PtDyGe2 (space group Immm)
functional: r2SCAN
g(EF): 0.27 per eV per atom

Al3Ni2Mg (space group P4/mmm)
functional: r2SCAN
g(EF): 0.35 per eV per atom

Co3Mn4Sc2C3 (space group C2/c)
functional: r2SCAN
g(EF): 0.29 per eV per atom

Rh4Ce3Si4 (space group Immm)
functional: r2SCAN
g(EF): 1.02 per eV per atom

Zr4Ni3Cu (space group Pmm2)
functional: r2SCAN
g(EF): 0.62 per eV per atom

WV12Ge3 (space group Pmmm)
functional: r2SCAN
g(EF): 0.99 per eV per atom

In3Ag8Sr3 (space group C2/m)
functional: r2SCAN
g(EF): 0.42 per eV per atom

AgI2Br4 (space group P1)
functional: r²SCAN+rVV10
g(EF): 0.28 per eV per atom

Co6Ta5Hf2 (space group R-3m)
functional: r2SCAN
g(EF): 0.88 per eV per atom

Ni2Y8S (space group C2/m)
functional: r2SCAN
g(EF): 0.73 per eV per atom

CuFeSc2 (space group P4/mmm)
functional: r2SCAN
g(EF): 0.98 per eV per atom

Y3MgAg2 (space group P4/mmm)
functional: r2SCAN
g(EF): 0.77 per eV per atom